First-principles data

Within MACE-MPA-0 (machine-learned potential), Bi$_{4}$ClO$_{4}$P in C2/m, No. 12 is found to have an energy of formation of -1.02 eV per atom. Within PET-OMat-S (machine-learned potential), CsRbSnI6 in F-43m is found to have an energy of formation of -1.03 eV per atom. B$_{2}$CoV in I$\bar{4}$m2, No. 119 was studied in SevenNet-l3i5 (machine-learned potential), where its energy of formation equals -0.64 eV per atom. GeSnS3Se in P3m1 was studied in rVV10, where its energy of formation equals -0.32 eV per atom.